hydroxylated (-111) surface of monoclinic HfO2 with terminal and bridging OH coverages of 2.3 and 2.3 nm⁻², respectively, reaction O-H* + MoF6 → O-MoF5* + HF (with that O pulled off the surface), slab cell with a surface area of 1.31 nm² by HSE06-D3(BJ)//r2SCAN+rVV10 (remark: r2SCAN+rVV10 missed its lab check on barriers; a lower path may exist) -> ETS relative to the separated reactants -1.83 eV
α-cristobalite SiO2(101) slab terminated with chlorine at 4.9 atoms/nm², reaction Cl* + Hf(MeCp)2Me(OMe) → Me* + Hf(MeCp)2Cl(OMe) (Hf(MeCp)2Me(OMe) = methoxo(methyl)bis(methylcyclopentadienyl)hafnium), 1.63 nm² periodic slab, gas held at 10 Pa by transition-state theory on ωB97M-V//r2SCAN+rVV10 (remark: r2SCAN+rVV10 missed its lab check on sticking probabilities; a higher saddle may lie on the way; with estimated vibrations) -> lg(k/s⁻¹) for the reaction starting from the adsorbed state, 250 °C -2.0
clean W(110) surface, reaction MoF6 → MoF5* + F* at a full inhibitor layer of butanal (bound by butanal → C4H7O* + ½ H2; 4.0 per nm²), less one molecule per cell,, 1.48 nm² periodic slab, gas held at 10 Pa by transition-state theory on r2SCAN+rVV10 (remark: not checked against measurements; the product can fall back, so it assumes a further step that takes 1 s; with estimated vibrations) -> lg(r_net / s⁻¹) per site, competing pathways excluded, T = 250 °C 0.9, lg(r_net / s⁻¹) per site, competing pathways excluded, T = 400 °C 0.7, lg(r_net / s⁻¹) per site, competing pathways excluded, T = 550 °C 0.6
clean Ru(10-10) surface, reaction Ru(EtCp)2 → Ru(EtCp)* + EtCp* (Ru(EtCp)2 = bis(ethylcyclopentadienyl)ruthenium), slab cell with a surface area of 0.92 nm² by rev-vdW-DF2//r2SCAN+rVV10 (remark: r2SCAN+rVV10 missed its lab check on barriers; a higher saddle may lie on the way; crowded by its periodic images; its electronic state is in doubt; r2SCAN+rVV10's magnetism here may be an artefact; the adsorbed molecule has a nearly broken bond; the saddle may be that of another motion) -> Ea from the adsorbed state 0.81 eV
bare TiN(100), reaction [C11H19O2]* + Mo(CO)6 → [C11H19O2]Mo(CO)5* + CO at a full inhibitor layer of 2,2,6,6-tetramethyl-3,5-heptanedione (enol) (bound by Hthd → C11H19O2* + ½ H2; 1.7 per nm²), 1.78 nm² cell, gas at 10 Pa by transition-state theory on r2SCAN+rVV10 (remark: not checked against measurements; from a constrained structure, not a true saddle; its electronic state is in doubt; with estimated vibrations) -> log10(A / s⁻¹) for the reaction from the adsorbed state at 250 °C 10.6, lg(k/s⁻¹) for the reaction starting from the adsorbed state, 250 °C -9.7
clean Cu(111) surface, H2O adsorbed on a full inhibitor layer of 1,2,4-triazole (bound by triazole → C2H2N3* + ½ H2; 5.4 per nm²), slab cell with a surface area of 1.48 nm² by r2SCAN+rVV10 (remark: this method missed its lab check on layers' densities and losses; includes a rearrangement of the surface) -> molecular ΔE_ads (negative for binding) -0.39 eV